First-principles data

1. O_As near the Al2O3/As-terminated In0.5Ga0.5As(001) interface, 9.4 Å into the In0.5Ga0.5As from interface 2, the lower As-terminated (001) face of In0.5Ga0.5As against Al2O3, at a site bonded to 2 Ga + 2 In: HSE06 hybrid DFT (remark: one site in one model; one charge is only metastable; this method missed its lab check) (+1/0) charge transition level above the VBM of In0.5Ga0.5As 0.87 eV, E_CBM(In0.5Ga0.5As) − ε(+1/0) -0.35 eV, thermodynamic transition level ε(+1/0) relative to the valence band maximum of amorphous Al2O3 4.46 eV, separation between the amorphous Al2O3 conduction-band edge and the +1/0 trap level, EC − Et 0.98 eV, (+1/-1) charge transition level above the VBM of In0.5Ga0.5As 0.72 eV, E_CBM(In0.5Ga0.5As) − ε(+1/-1) -0.20 eV